GGA-PBE run on Nb7Au in Im-3m (remark: doubtful: it includes the strain energy of another functional's geometry) finished: ΔH_mix from the Im-3m end members Nb and Au = -52.97 meV atom⁻¹